Calculated properties

compound; symmetry; system; theory; remark; result
AlGa7Se5S3; P3m1; shear strain of +4.5% between the [1-100] and [11-20] directions; BEEF-vdW; -; theoretical electronic band gap 1.35 eV
Ru5Co4; I4/mmm; -; r2SCAN; -; V/N 12.1 Å³/atom
Al2WTi2; P4/mbm; -; PET-MAD-S 1.6 (machine-learned potential); -; compression modulus 144 GPa
rubidium tetrafluoromanganate(II) (Rb2MnF4); Fmmm; -; PBEsol+U; -; largest atomic spin magnetic moment 4.421 Bohr magnetons
zirconium silicon telluride (ZrSiTe); -; freestanding sheet, ε = +3% along the shortest lattice translation, zero transverse strain; r2SCAN; -; "average nearest-neighbor distance 2.806 Å; thickness between the outermost atoms 6.991 Å; shortest Si nearest-neighbour distance 2.635 Å; d_max from Si to its first coordination shell 2.840 Å"
PbSnPd4YMg; C2/m; pressurized to 5 GPa; r2SCAN; -; "d_max from Pd to its first coordination shell 3.498 Å; relative volume change -4.024 %"
Pb3Pt2; P-3m1; -; PET-OMat-S (machine-learned potential); -; "second-order elastic constant C44 17.85 GPa; ν_VRH 0.401; aggregate compressional wave velocity VP 2.461 km s⁻¹; shear sound speed (polycrystalline) 1.002 km s⁻¹; Debye temperature from elastic constants 115.1 K"
Ni2PtFeMn2; P3m1; -; PET-OMat-S (machine-learned potential); -; formation energy -0.05 eV/atom
Ir6FeHf; Fm-3m; -; PBEsol; not the ground state; V/N 14.3 Å³/atom
YGeSi; Cmcm; -; PBEsol+SOC; -; DOS within ~0.2 eV of EF 0.427 states/eV per atom
IrTeBr; P3m1; -; r²SCAN+rVV10; -; theoretical direct gap Eg,dir 1.601 eV
ZnPd4Sr2Si3; P-4m2; -; HSE12s; without LO-TO splitting; highest-frequency Γ mode without LO–TO splitting 290 cm-1
AgGa2S3Cl; Cm; -; PET-MAD-S 1.6 (machine-learned potential); -; formation energy -0.83 eV/atom
Rb2CuAuCl2Br4; I4/mmm; -; HSE06; doubtful: two programs disagree under PBEsol; "shortest Au nearest-neighbour distance 2.460 Å; d_max from Au to its first coordination shell 2.460 Å"
PbCdCs2; Cmcm; -; CAM-B3LYP; -; theoretical electronic band gap 2.81 eV
Ru4Cu3Ag2; Imm2; -; PET-OMat-S (machine-learned potential); -; formation energy 0.38 eV/atom
Co3ZrGe2Si2; Pm; -; r2SCAN; -; compression modulus 146 GPa
Ir7Cr; Fm-3m; (111)-plane biaxial strain: +1.5%; r2SCAN; -; net magnetization 0.25 Bohr magnetons per atom
Al3Co3MoTa; Pmm2; -; rVV10; -; "DOS within ~0.2 eV of EF 0.800 states/eV per atom; spin polarization near EF -18.76 %; largest atomic spin magnetic moment 1.349 Bohr magnetons; magnetocrystalline anisotropy energy E_MCA (positive favors an easy axis) 0.000 meV/atom; E_MCA/V (easy axis positive) 0.001 MJ/m³; orbital magnetic moment of the most magnetic element 0.044 Bohr magnetons"
Au3AgPt2Cr2; Fmmm; -; HSE06; -; "aggregate compressional wave velocity VP 3.701 km s⁻¹; shear sound speed (polycrystalline) 1.705 km s⁻¹; Debye temperature from elastic constants 225.4 K"
Co3PuC; Pm-3m; -; PET-OMat-S (machine-learned potential); without LO-TO splitting; highest-frequency Γ mode without LO–TO splitting 489 cm-1
MnGe2; I4/mcm; -; PBEsol; -; "theoretical density 7.862 g/cc; average nearest-neighbor distance 2.509 Å; unit-cell edge length a 5.854 Å; c-axis lattice parameter 4.936 Å; average of the 15 shortest interatomic distances from the Ge site 2.889 Å"
Zr6Ge2N; P-31m; -; MS-B86bl; -; DOS within ~0.2 eV of EF 0.763 states/eV per atom
CoFe5MnGe; P2/m; 29% unlike-species pairs, P2/m ordering; SevenNet-0 (machine-learned potential); -; V/N 11.6 Å³/atom